Computed values

With r2SCAN, we obtain for the Ca3TaO6 (21-31) surface in R-3 (terminated by half a plane of O, with Ta, 2 O and O beneath) a work function of 6.25 eV.

Calculations on the BaFe2(P2O7)F2 (010) surface in Pmmn (terminated by half a plane of Fe, with O beneath) with r2SCAN+U yield a surface energy of 0.90 J/m2.